Calculated properties

We ran r2SCAN+rVV10 on YCuGa3 (I4mm) (partner: Al(001), face: (0 0 1)) and found that its work of adhesion to Al(001) by r2SCAN+rVV10 is 2.72 J/m² and its wetting ratio with Al(001) by r2SCAN+rVV10 is 1.11. When Ca2HfSnO6 (P2_1/c) (partner: Al(001)) is calculated with r2SCAN+rVV10, the work of adhesion to Al(001) by r2SCAN+rVV10 is 1.79 J/m² and the wetting ratio with Al(001) by r2SCAN+rVV10 is 0.73.